Simulation summary

| crystal | system | theory | remark | result |
|---|---|---|---|---|
| metal-insulator-metal stack (amorphous HfO$_2$, TiN(001) electrodes, O excess of 5.2 atoms/nm²) | O vacancy (2.1 Å into the amorphous HfO2 from the electrode's outer plane; nearest its centre are O at 2.3 Å, Ti at 2.4 Å and O at 2.5 Å) in a stack | PBEsol on r2SCAN geometries | atoms' shifts narrowly missed their lab check; one small model of the interface; the stack has a lower, rebuilt form | initial-state N 1s binding-energy shift caused by the defect (one atom 3.0 Å from the defect's centre) 0.21 eV; initial-state N 1s binding-energy shift caused by the defect (one atom 3.1 Å from the defect's centre) 0.21 eV; initial-state O 1s binding-energy shift caused by the defect (mean over 2 atoms 3.1 Å from the defect's centre) 0.12 eV; initial-state Ti 2p binding-energy shift caused by the defect (one atom 3.2 Å from the defect's centre) 0.19 eV; initial-state Ti 2p binding-energy shift caused by the defect (one atom 3.3 Å from the defect's centre) 0.17 eV; initial-state O 1s binding-energy shift caused by the defect (one atom 3.3 Å from the defect's centre) 0.09 eV |
| SiO$_2$/GaN system (polar GaN orientations) | N dangling bond (backed by three Ga) (charge -1; 1.0 Å into the GaN from the interface at the N face (000-1) of GaN; nearest its centre are N at 0.0 Å, Ga at 1.8 Å and Ga at 1.8 Å) in a stack | PBEsol on HSE06 geometries | atoms' shifts narrowly missed their lab check; one small model of the interface | initial-state N 1s binding-energy shift caused by the defect (one atom 0.0 Å from the defect's centre) -2.02 eV; initial-state Ga 2p binding-energy shift caused by the defect (mean over 3 atoms 1.8 Å from the defect's centre) -0.92 eV; initial-state Ga 2p binding-energy shift caused by the defect (one atom 2.9 Å from the defect's centre) -0.56 eV; initial-state N 1s binding-energy shift caused by the defect (mean over 2 atoms 3.0 Å from the defect's centre) -0.66 eV; initial-state N 1s binding-energy shift caused by the defect (one atom 3.1 Å from the defect's centre, the lower in value of 2 sorts there) -0.63 eV; initial-state N 1s binding-energy shift caused by the defect (one atom 3.1 Å from the defect's centre, the higher in value of 2 sorts there) -0.50 eV |